DFT results

Calculations on cleavage along the (111) plane of zinc(II) sulfide (ZnS) (space group F-43m) (complementary Zn- and S-terminated surfaces, initial interplanar distance 2.34 Å at the cleavage plane) with r2SCAN meta-GGA (remark: on a k-mesh that may miss the band edges) yield a computed bandgap at a rigid opening displacement of 1.4 Å of 0.00 eV, a computed bandgap at a rigid opening displacement of 1.9 Å of 0.00 eV, a computed bandgap at a rigid opening displacement of 2.6 Å of 0.00 eV and a computed bandgap at a rigid opening displacement of 3.6 Å of 0.00 eV.

Calculations on magnesia (MgO) (space group Fm-3m) (under [111] uniaxial tensile stress) with r2SCAN meta-GGA (remark: on a k-mesh that may miss the band edges; past the first instability in r2SCAN) yield a computed energy gap E_g at tensile strain ε = 17.5% of 3.27 eV, a computed energy gap E_g at tensile strain ε = 20% of 2.87 eV, a computed energy gap E_g at tensile strain ε = 22.5% of 2.47 eV, a computed energy gap E_g at tensile strain ε = 25% of 2.08 eV, a computed energy gap E_g at tensile strain ε = 27.5% of 1.71 eV and a computed energy gap E_g at tensile strain ε = 30% of 1.34 eV.

With HSE06 hybrid DFT, we obtain for m-HfO₂ (-212) twin boundary (remark: from thin grains and few k-points, so it can be tenths of an eV off; the two grains' band edges are offset, which narrows the gap; may depend on the cell's size) a computed band gap E_g of 5.44 eV, an energy of the highest occupied state relative to the bulk valence-band top of 0.05 eV and a lowest unoccupied state relative to the bulk CB minimum of 0.02 eV.

Calculations on gallium(III) nitride (GaN) (space group P6₃mc) (wurtzite, uniaxial tension along [2-1-10], all other stress components relaxed) with HSE06 on r²SCAN geometries (remark: on a coarse k-mesh that may miss the band edges) yield a band-gap energy at the highest point of the r2SCAN stress–strain curve of 1.75 eV.